MnCo4In3 (R-3m), +1.5% biaxial strain in the (0001) plane, other dimensions held by DFT-HSE06 => density of states within about 0.2 eV of the Fermi energy 0.511 states/eV per atom, spin polarisation near the Fermi level -55.86 %, maximum spin magnetic moment on a single atom 3.927 μB
SnMnPAs (I2_12_12_1) by DFT-PBEsol (remark: not the ground state) => density of states within about 0.2 eV of the Fermi energy 0.494 states/eV per atom, spin polarisation near the Fermi level -40.59 %, maximum spin magnetic moment on a single atom 2.882 μB
Pt3Ge (P6_3/mmc) by r²SCAN+rVV10 => density of states within about 0.2 eV of the Fermi energy 0.625 states/eV per atom
PtLi7 (Fm-3m) by DFT (LDA) => density of states within about 0.2 eV of the Fermi energy 0.357 states/eV per atom
Au6PdCr (C2/m) by DFT-r2SCAN => density of states within about 0.2 eV of the Fermi energy 0.350 states/eV per atom, spin polarisation near the Fermi level 3.22 %
V2PdCu (P4/mmm) by DFT-r2SCAN => density of states within about 0.2 eV of the Fermi energy 0.872 states/eV per atom, Fermi velocity averaged over the Fermi surface 3.252 10⁵ m/s, arithmetic mean of the Voigt and Reuss shear moduli 74.91 GPa, Hill-averaged Young's modulus 199.8 GPa, second-order elastic constant C11 242.6 GPa, second-order elastic constant C12 205.3 GPa
ScBa2O4 (I4/mmm) by r²SCAN+rVV10 => density of states within about 0.2 eV of the Fermi energy 1.150 states/eV per atom
TiNbN (P4/nmm) by r²SCAN+rVV10 => density of states within about 0.2 eV of the Fermi energy 0.380 states/eV per atom
SmKO2 (R-3m) by DFT-PBEsol => density of states within about 0.2 eV of the Fermi energy 1.586 states/eV per atom, Fermi velocity averaged over the Fermi surface 0.535 10⁵ m/s, spin polarisation near the Fermi level 100 %, maximum spin magnetic moment on a single atom 5.033 μB
PbHfMg2 (P4/mmm) by DFT (LDA) => density of states within about 0.2 eV of the Fermi energy 0.434 states/eV per atom, Fermi velocity averaged over the Fermi surface 6.066 10⁵ m/s
Nb5C4N (R-3m) by OFR2 => density of states within about 0.2 eV of the Fermi energy 0.391 states/eV per atom
AlCu2Au (P4/mmm), using the PdCu2Al cell parameters by DFT-r2SCAN => density of states within about 0.2 eV of the Fermi energy 0.274 states/eV per atom, Fermi velocity averaged over the Fermi surface 11.00 10⁵ m/s, arithmetic mean of the Voigt and Reuss shear moduli 51.19 GPa, Hill-averaged Young's modulus 141.5 GPa, second-order elastic constant C11 240.0 GPa, second-order elastic constant C12 220.7 GPa
GeSeTe (P3m1) by r²SCAN+rVV10 => density of states within about 0.2 eV of the Fermi energy 0.497 states/eV per atom, Fermi velocity averaged over the Fermi surface 8.981 10⁵ m/s
AlIn3NAs3 (P3m1), using the Ga3AlNAs3 cell parameters by DFT-PBEsol => density of states within about 0.2 eV of the Fermi energy 0.085 states/eV per atom
Cu3CoSc4 (P4/mmm), -1.2% equibiaxial strain in (001) by DFT-PBEsol => density of states within about 0.2 eV of the Fermi energy 0.740 states/eV per atom, spin polarisation near the Fermi level -1.40 %, E_MAE (easy axis > 0) 0.001 meV per atom, magneto-crystalline anisotropy energy (MAE) per volume (positive values favour an easy axis) 0.014 MJ/m³, atomic orbital magnetic moment (most magnetic element) 0.028 μB, avg. in-plane stress (+ = tension) -1.470 GPa
Mo2NbTe6 (C2/m) by r²SCAN+rVV10 (remark: doubtful) => density of states within about 0.2 eV of the Fermi energy 0.276 states/eV per atom
Ag6Au (R-3m) by DFT (LDA) => density of states within about 0.2 eV of the Fermi energy 0.278 states/eV per atom
MgZrHg (P4/nmm), on the lattice of MgZrZn by rSCAN => density of states within about 0.2 eV of the Fermi energy 0.483 states/eV per atom
Au3Sr4Sb (I4/mmm), +2% (001) biaxial strain, out-of-plane dimension fixed by DFT-PBEsol => density of states within about 0.2 eV of the Fermi energy 0.561 states/eV per atom, ΔE vs. the undeformed cell 6.836 meV per atom, avg. in-plane stress (+ = tension) 1.849 GPa
NiCoFe2Cu (P4mm) by DFT-PBEsol => density of states within about 0.2 eV of the Fermi energy 0.950 states/eV per atom, spin polarisation near the Fermi level -23.56 %, maximum spin magnetic moment on a single atom 2.553 μB
FeLa2Te (R-3m), using the La2GaTe cell parameters by DFT (LDA) => density of states within about 0.2 eV of the Fermi energy 1.934 states/eV per atom, Fermi velocity averaged over the Fermi surface 1.666 10⁵ m/s, spin polarisation near the Fermi level -57.41 %, maximum spin magnetic moment on a single atom 1.924 μB
Cu7Al (P2/m) by DFT-r2SCAN => density of states within about 0.2 eV of the Fermi energy 0.275 states/eV per atom
Pt2NiCuAl6 (Amm2) by DFT-r2SCAN => density of states within about 0.2 eV of the Fermi energy 0.225 states/eV per atom
ZrTiGeSi3 (C2) by DFT (LDA) => density of states within about 0.2 eV of the Fermi energy 0.348 states/eV per atom